First-principles data

crystal	space group	case	method	remark	result
Ba<sub>2</sub>Pd<sub>3</sub>AgSb<sub>4</sub>	P-4m2, No. 115	neutral point defect Ba<sub>i</sub>, 30 atoms per supercell	r2SCAN meta-GGA	-	DOS within ~0.4 eV of E<sub>F</sub> 0.420 states/eV per atom
Sn<sub>5</sub>HgSe<sub>6</sub>	C2/m, No. 12	-	r2SCAN meta-GGA	-	DOS within ~0.4 eV of E<sub>F</sub> 0.259 states/eV per atom
BaHfP2	C2/m	-	DFT-LDA	-	DOS within ~0.4 eV of E<sub>F</sub> 0.222 states/eV per atom
Sc<sub>2</sub>HfS<sub>4</sub>	Cmmm, No. 65	-	v2-sregTM	-	DOS within ~0.4 eV of E<sub>F</sub> 0.430 states/eV per atom
Ti<sub>3</sub>ZnN	Cmcm, No. 63	point defect C<sub>N</sub>, on 1 of 6 sublattice sites	DFT-LDA	-	DOS within ~0.4 eV of E<sub>F</sub> 0.744 states/eV per atom
BaAgSi	P2<sub>1</sub>3, No. 198	-	HSEsol	-	DOS within ~0.4 eV of E<sub>F</sub> 0.428 states/eV per atom
HfZr3Se4Te4	Cm	Sb substituting for Te (site 4 of 4), 6.25% Sb	rMS-RPBEl	-	DOS within ~0.4 eV of E<sub>F</sub> 0.230 states/eV per atom
YRhAu2	P4/mmm	Lu substituting for Y, 1 in 8	HISS	-	DOS within ~0.4 eV of E<sub>F</sub> 0.142 states/eV per atom
Ti5CrC2N4	P1	neutral C vacancy (next to 2 Cr and 4 Ti), 24-atom cell	r2SCAN meta-GGA	-	DOS within ~0.4 eV of E<sub>F</sub> 0.373 states/eV per atom; near-E<sub>F</sub> spin polarization -1.37 %; net spin magnetisation per cell 4.422 Bohr magnetons; maximum local spin moment 2.302 Bohr magnetons
Y<sub>2</sub>Pt<sub>3</sub>AgGe<sub>4</sub>	P-4m2, No. 115	neutral point defect Y<sub>Pt</sub> (5-fold site), 30 atoms per supercell	GGA-PBEsol	-	DOS within ~0.4 eV of E<sub>F</sub> 0.406 states/eV per atom
Cr5B2Ge	I4/mcm	-	rev-vdW-DF2	-	DOS within ~0.4 eV of E<sub>F</sub> 1.077 states/eV per atom
Co<sub>7</sub>NiCu<sub>4</sub>	P3m1, No. 156	point defect Pd<sub>Co</sub> (site 4 of 7), 14.3% Pd substitution	MGGAC	-	DOS within ~0.4 eV of E<sub>F</sub> 0.644 states/eV per atom; near-E<sub>F</sub> spin polarization -52.52 %; net spin magnetisation per cell 11.3 Bohr magnetons; maximum local spin moment 1.947 Bohr magnetons
Nb2W3Mo2	R-3m	neutral W-on-Nb antisite, 28-atom cell	SCAN+rVV10	-	DOS within ~0.4 eV of E<sub>F</sub> 0.428 states/eV per atom
Sc<sub>2</sub>BiTe	C2/m, No. 12	-	GGA-PBEsol	-	DOS within ~0.4 eV of E<sub>F</sub> 0.563 states/eV per atom; Hill-averaged shear modulus G<sub>H</sub> 34.70 GPa; Hill-averaged Young's modulus 88.71 GPa; ν<sub>H</sub> 0.278; longitudinal wave speed c<sub>L</sub> in a polycrystal 4.019 km s⁻¹; speed of sound (shear waves, polycrystal) 2.228 km s⁻¹
MgHfRhGa	F-43m, No. 216	-	rSCAN	-	DOS within ~0.4 eV of E<sub>F</sub> 0.423 states/eV per atom
MgAu<sub>8</sub>Al<sub>2</sub>	C2/m, No. 12	-	WC	-	DOS within ~0.4 eV of E<sub>F</sub> 0.239 states/eV per atom
C15 Laves phase TaV<sub>2</sub>	-	point defect Cd<sub>V</sub>, on 1 of 16 sublattice sites	DFT-LDA	-	DOS within ~0.4 eV of E<sub>F</sub> 0.969 states/eV per atom
Fe<sub>2</sub>PtPdSi<sub>2</sub>	P4mm, No. 99	point defect Os<sub>Fe</sub>, on 1 of 8 sublattice sites	HSEsol	doubtful: the cells may differ in a second way, such as a distortion that only some of them made, so their differences needn't come from the stated change	DOS within ~0.4 eV of E<sub>F</sub> 0.223 states/eV per atom; near-E<sub>F</sub> spin polarization -23.17 %; net spin magnetisation per cell 18.09 Bohr magnetons; maximum local spin moment 2.940 Bohr magnetons
SrCaNi<sub>4</sub>Sn<sub>2</sub>	P-6m2, No. 187	point defect Sb<sub>Sn</sub>, on 1 of 8 sublattice sites	HSE06 hybrid DFT	-	DOS within ~0.4 eV of E<sub>F</sub> 0.447 states/eV per atom
MgSc<sub>5</sub>Pt<sub>4</sub>	P4/mmm, No. 123	neutral point defect Mg<sub>Sc</sub> (site 1 of 3), 40 atoms per supercell	r2SCAN meta-GGA	-	DOS within ~0.4 eV of E<sub>F</sub> 0.634 states/eV per atom
TiPdGe	P31m, No. 157	-	HSEsol	doubtful: the average over energy may be far from the value at the Fermi level itself, and can even change the other way	DOS within ~0.4 eV of E<sub>F</sub> 0.369 states/eV per atom
CrZn6	I4/mmm	Cd substituting for Zn (site 1 of 2), 1 in 24	r2SCAN meta-GGA	-	DOS within ~0.4 eV of E<sub>F</sub> 0.341 states/eV per atom; near-E<sub>F</sub> spin polarization -1.64 %; net spin magnetisation per cell 0.180 Bohr magnetons; maximum local spin moment 3.050 Bohr magnetons
La<sub>2</sub>CuZn<sub>4</sub>Al<sub>3</sub>	P-4m2, No. 115	point defect Cd<sub>Al</sub> (4-fold site), 16.7% Cd substitution	optB86b-vdW	-	DOS within ~0.4 eV of E<sub>F</sub> 0.527 states/eV per atom
Sr<sub>2</sub>Ir<sub>4</sub>ZnSn<sub>3</sub>	P-4m2, No. 115	neutral point defect V<sub>Sn</sub> (4-fold site), 30 atoms per supercell	HSE06 hybrid DFT	-	DOS within ~0.4 eV of E<sub>F</sub> 0.390 states/eV per atom
In<sub>5</sub>N<sub>2</sub>As<sub>2</sub>Sb	Cm, No. 8	neutral point defect V<sub>As</sub> (site 2 of 2), 30 atoms per supercell	DFT-LDA	-	DOS within ~0.4 eV of E<sub>F</sub> 0.156 states/eV per atom
Mg<sub>2</sub>TiSn	P4/mmm, No. 123	point defect In<sub>Mg</sub>, on 1 of 16 sublattice sites	r2SCAN+rVV10	-	DOS within ~0.4 eV of E<sub>F</sub> 0.590 states/eV per atom
Nb5Mo4Al	P4/mmm	-	HSE06 hybrid DFT	-	DOS within ~0.4 eV of E<sub>F</sub> 0.490 states/eV per atom
Hf<sub>3</sub>Co<sub>2</sub>Zn<sub>3</sub>	P31m, No. 157	point defect Fe<sub>Co</sub>, on 1 of 6 sublattice sites	optB88-vdW	-	DOS within ~0.4 eV of E<sub>F</sub> 0.679 states/eV per atom
Fe<sub>2</sub>Pt<sub>5</sub>Ni<sub>3</sub>	P4/mmm, No. 123	point defect Ir<sub>Pt</sub> (site 2 of 3), 4% Ir substitution	GGA-PBEsol	-	DOS within ~0.4 eV of E<sub>F</sub> 1.294 states/eV per atom; near-E<sub>F</sub> spin polarization -20.31 %; net spin magnetisation per cell 44.76 Bohr magnetons; maximum local spin moment 2.882 Bohr magnetons
AgGa<sub>6</sub>	P4/mmm, No. 123	point defect Al<sub>Ga</sub> (12-fold site), on 1 of 24 sublattice sites	HSE06 hybrid DFT	-	DOS within ~0.4 eV of E<sub>F</sub> 0.323 states/eV per atom
Ti<sub>2</sub>CoIn	P-1, No. 2	point defect Al<sub>Co</sub>, on 1 of 6 sublattice sites	BEEF-vdW	doubtful: the average over energy may be far from the value at the Fermi level itself, and can even change the other way	DOS within ~0.4 eV of E<sub>F</sub> 0.907 states/eV per atom
Au<sub>3</sub>InSbBi	P2<sub>1</sub>/m, No. 11	-	r2SCAN meta-GGA	-	DOS within ~0.4 eV of E<sub>F</sub> 0.407 states/eV per atom